Simulation summary

With r2SCAN meta-GGA, we obtain for SrCa2FeH8 (P-3m1, no. 164) a nearest neighbours (Fe–H) of 1.60 Å, a nearest neighbours (Ca–H) of 2.20 Å and a nearest neighbours (Sr–H) of 2.78 Å. Calculations on Cs2KAsCl6 (Fm-3m, no. 225) with r2SCAN+rVV10 yield a nearest neighbours (As–Cl) of 2.49 Å, a nearest neighbours (K–Cl) of 2.92 Å and a nearest neighbours (Cs–Cl) of 3.83 Å. With r2SCAN+rVV10, we obtain for ordered Cs1.5Na0.5Sb (C2/c, no. 15) a nearest neighbours (Sb–Sb) of 2.95 Å, a nearest neighbours (Na–Sb) of 3.20 Å, a nearest neighbours (Cs–Cs) of 3.61 Å and a nearest neighbours (Cs–Sb) of 3.78 Å. Calculations on VCrP (Ima2, no. 46) with r2SCAN meta-GGA yield a nearest neighbours (Cr–P) of 2.26 Å and a nearest neighbours (V–P) of 2.42 Å. With r2SCAN+rVV10, we obtain for LaAuSb (P63/mmc, no. 194) a nearest neighbours (Au–Sb) of 2.82 Å, a nearest neighbours (La–Au) of 3.09 Å and a nearest neighbours (La–Sb) of 3.29 Å. With r2SCAN meta-GGA, we obtain for Cu2HfGa (P63/mmc, no. 194) a nearest neighbours (Cu–Ga) of 2.50 Å and a nearest neighbours (Cu–Hf) of 2.71 Å. Calculations on CaSn4Se6 (P1, no. 1) with r2SCAN+rVV10 yield a nearest neighbours (Sn–Se) of 2.48 Å and a nearest neighbours (Ca–Se) of 2.94 Å. With r2SCAN+rVV10, we obtain for Na2MnTi2Te6 (C2/m) a nearest neighbours (Ti–Te) of 2.77 Å, a nearest neighbours (Mn–Te) of 2.81 Å and a nearest neighbours (Na–Te) of 3.15 Å. Calculations on Sc2ZrGa4 (Immm, no. 71) with r2SCAN meta-GGA yield a nearest neighbours (Ga–Ga) of 2.35 Å, a nearest neighbours (Sc–Ga) of 2.84 Å and a nearest neighbours (Zr–Ga) of 2.99 Å. Calculations on ScFe4B4 (P42/n, no. 86) with r2SCAN meta-GGA yield a nearest neighbours (B–B) of 1.71 Å, a nearest neighbours (Fe–B) of 1.99 Å and a nearest neighbours (Sc–B) of 2.62 Å. Calculations on La6IrTe5 (C2/m, no. 12) with r2SCAN+rVV10 yield a nearest neighbours (La–Ir) of 2.91 Å and a nearest neighbours (La–Te) of 3.23 Å. With r2SCAN meta-GGA, we obtain for YCo3Cu2 (P6/mmm, no. 191) a nearest neighbours (Co–Co) of 2.44 Å, a nearest neighbours (Co–Cu) of 2.49 Å and a nearest neighbours (Y–Cu) of 2.81 Å. With r2SCAN+rVV10, we obtain for Cs3PbIn3Br8 (R-3m, no. 166) a nearest neighbours (Pb–Br) of 3.05 Å, a nearest neighbours (In–Br) of 3.30 Å and a nearest neighbours (Cs–Br) of 3.56 Å. With r2SCAN+rVV10, we obtain for cesium plutonyl chloride (C2/m, no. 12) a nearest neighbours (Pu–O) of 1.74 Å, a nearest neighbours (Pu–Cl) of 2.66 Å and a nearest neighbours (Cs–O) of 3.33 Å. Calculations on Co2Ni8Zn (C2/m, no. 12) with r2SCAN meta-GGA yield a nearest neighbours (Ni–Ni) of 2.43 Å, a nearest neighbours (Co–Ni) of 2.44 Å and a nearest neighbours (Ni–Zn) of 2.49 Å. Calculations on CsRb2CrH6 (Fm-3m) with r2SCAN meta-GGA yield a nearest neighbours (Cr–H) of 1.74 Å, a nearest neighbours (Cs–H) of 2.79 Å and a nearest neighbours (Rb–H) of 3.24 Å.